Computed values

Compound & Case & Functional & Remark & ¹⁷O C_Q [MHz] \\
\hline
a-InGaZnO4 & O atom (bonded to 3 Ga; 3.76 Å from the defect) at interstitial H (charge +1; as a hydroxyl; nearest metals Ga at 2.5 Å, In at 2.6 Å, In at 2.7 Å, In at 2.9 Å and Ga at 2.9 Å) & HSE06 on r²SCAN geometries & such values missed their lab check; a learned potential made the glass; includes a lasting rearrangement of the glass & 5.11 \\